rev-vdW-DF2 predicts that the band of the Si-N stretch of NH bonded to Hf and Si (mixed with the motion of the slab's own bonds; one mode per cell) at the reacting site after the step N-H* + HfCp(NMe2)3 → N-Hf(C5H5)(NMe2)2* + HNMe2 on β-Si<sub>3</sub>N<sub>4</sub>(0001) surface terminated with 6.0 NH<sub>2</sub> and 6.0 NH per nm² (in-plane cell area of 1.5 nm²) (remark: not checked against measurements; the product may have lower forms) has an infrared intensity (per cell, field normal to the surface) of 150 km/mol.

PBEsol predicts that the band of the symmetric Ge-Si stretch of Si bonded to two Cl and two Ge (mixed with the symmetric Si-Cl stretch of Cl bonded to Si; motion of the slab's own bonds; one mode per cell) at the reacting site after the step SiCl2(g) → SiCl2* (at the two atoms of one dimer (bare Ge and bare Ge)) on Si(001)-(2×1) slab with the remaining surface sites passivated by hydrogen (in-plane cell area of 2.4 nm²) (remark: not checked against measurements; the product may have lower forms; less sure, as it couples to atoms that were held; rough, from few k-points) has an infrared intensity (per cell, summed over both in-plane directions) of 0.0 km/mol.

PBEsol predicts that the band of the umbrella of CH3 bonded to Si (9 modes per cell) on amorphous SiO<sub>2</sub> bearing 2.1 O-bound trimethylsilyl (TMS) groups and 2.1 OH per square nanometer (in-plane cell area of 1.5 nm²) (remark: not checked against measurements; one small patch, and a learned potential made the glass; rough, from few k-points) has an infrared intensity (per cell, summed over both in-plane directions) of 340 km/mol.

r2SCAN+rVV10 gives the band of the O-H stretch of hydrogen-bonded OH bonded to two Hf (3 modes per cell) on hydroxylated m-HfO<sub>2</sub>(-111) with 2.3 terminal OH, 2.3 bridging OH and 2.3 adsorbed H<sub>2</sub>O per nm² (in-plane cell area of 1.3 nm²) (remark: not checked against measurements) an infrared intensity (per cell, field normal to the surface) of 43 km/mol.